DFT results

With HSE06, we obtain for Al substituting for Hf near the a-HfO2/a-Al2O3 interface (1.1 Å from interface 2 in a-HfO2, coordinated by 6 O) (remark: one site in one model) a net spin moment, q = 0 of 1 Bohr magnetons, a minimum bond length at the Al atom (Al–O bond), charge state 0 of 1.869 angstrom, an IAO partial charge on Al (charge state 0) of 1.19 e and a max. Hirshfeld spin per atom (O, q = 0) of 0.68 Bohr magnetons.